Computed values

compound	space group	system	method	remark	result
zinc-blende ZnSe	F-43m	Ag on Zn's site	DD-RSH-CAM	this method missed its lab check on levels	zero phonon line (electron capture at charge 0) 2.39 eV; relaxation energy (electron capture at charge 0) 0.19 eV; mean phonon energy (electron capture at charge 0) 25 meV; lower bound on the Huang Rhys factor (electron capture at charge 0) 7.7; classical barrier to nonradiative capture (electron capture at charge 0) 6.29 eV; emission peak if radiative (electron capture at charge 0) 2.20 eV
Si2N2O on Si(001)	-	Si dangling bond (backed by two N and one O) with added OH (charge 0; 3.9 Å into the amorphous Si2N2O from the interface; nearest its centre are O at 0.5 Å, H at 1.0 Å and Si at 1.3 Å) in a stack	PBEsol on HSE06 geometries	atoms' shifts narrowly missed their lab check; one small model of the interface	initial-state Si 2p binding-energy shift caused by the defect (one atom 1.3 Å from the defect's centre) 0.09 eV; initial-state O 1s binding-energy shift caused by the defect (one atom 2.2 Å from the defect's centre) -0.02 eV; initial-state N 1s binding-energy shift caused by the defect (mean over 2 atoms 2.6 Å from the defect's centre) -0.09 eV; initial-state O 1s binding-energy shift caused by the defect (one atom 2.6 Å from the defect's centre) 0.41 eV; initial-state O 1s binding-energy shift caused by the defect (one atom 3.0 Å from the defect's centre) -0.16 eV; initial-state Si 2p binding-energy shift caused by the defect (one atom 3.1 Å from the defect's centre) -0.04 eV